First-principles data

Crystal  Symmetry  System  Functional  Remark  Result
rhombohedral GST124  R3m, No. 160  In atom occupying a Sb lattice site (InSb) (site 2 of 2), on 1 of 8 sublattice sites  HISS+SOC  -  theoretical largest Eg near the Fermi energy 0.239 eV; theoretical E_gap (HOMO-LUMO) 0.239 eV
monoclinic ScSeS  C2/m, No. 12  (001) surface plane, 20.2 Å thin film  PBEsol  -  specific surface energy 0.4 J/m²
orthorhombic VCsSe₃  C222₁, No. 20  -  PBEsol  -  compression modulus 21 GPa
Ti5In6  Immm  (001) surface, 6.6 Å film  r2SCAN+D3(BJ)  -  near-Fermi-level density of states (DOS, window half-width ≈ 0.2 eV) 1.246 states/eV per atom
tetragonal PtFeTa₄  P4/mcc, No. 124  neutral missing Pt atom (VPt), 24 atoms/cell  r2SCAN  -  average nearest-neighbor outward relaxation at the defect site -0.045 Å; greatest distance moved by any host atom 0.072 Å
TiSnSe4  P2/c  sheet, 2 layers  HSE06+D3  -  cleaving energy 0.3 J/m²
cubic MnFrF₃  Pm3̄m, No. 221  neutral missing F atom (VF), 30 atoms/cell  PBEsol  -  total spin moment per cell 1 Bohr magnetons; maximum site-projected spin moment 4.348 Bohr magnetons
hexagonal Cu₂Ti  P6₃/mmc, No. 194  (101̄0) surface plane, 4.2 Å thin film  PBEsol  -  work function 3.9 eV
rhombohedral cesium strontium bromide  R3c, No. 161  (112̄0) surface plane, 12.5 Å thin film  r2SCAN  -  ionization potential (IP) 6.8 eV
tetragonal Ag₆SiSO₈  I4₁/amd, No. 141  Ru atom occupying an Ag lattice site (RuAg) (4-fold site), on 1 of 12 sublattice sites  HSE06  doubtful: the moment doesn't fit the electron count, so bands are partly filled on this k-mesh  theoretical largest Eg near the Fermi energy 0.284 eV; theoretical E_gap (HOMO-LUMO) 0.000 eV; total spin moment per cell 3.25 Bohr magnetons; maximum site-projected spin moment 2.787 Bohr magnetons
tetragonal Rh₂YB₂C  I4/mmm, No. 139  (100) surface plane, 3.7 Å thin film  r2SCAN+SOC  -  near-Fermi-level density of states (DOS, window half-width ≈ 0.2 eV) 0.361 states/eV per atom
monoclinic ordered ScTa₀.₅Nb₀.₅O₄  C2, No. 5  neutral missing Sc atom (VSc) (site 1 of 2), 24 atoms/cell  r2SCAN  -  total spin moment per cell 3 Bohr magnetons; maximum site-projected spin moment 0.637 Bohr magnetons
orthorhombic AlGa₂P₂Sb  Imm2, No. 44  (100) surface plane, 8.0 Å thin film  MVS  -  ionization potential (IP) 5.8 eV
B-niobium pentoxide  -  Ca atom occupying a Nb lattice site (CaNb), on 1 of 8 sublattice sites  r2SCAN-L  -  total spin moment per cell 3 Bohr magnetons; maximum site-projected spin moment 0.886 Bohr magnetons
monoclinic SnTiS₃Se  Pm, No. 6  -  LDA  doubtful: the gap is so narrow that the bands may be inverted  hole effective mass (harmonic mean over directions) 0.369 mₑ
rhombohedral HfCuNS  R3̄m, No. 166  (112̄0) surface plane, 3.6 Å thin film  PET-OMat-S (machine-learned potential)  -  specific surface energy 0.9 J/m²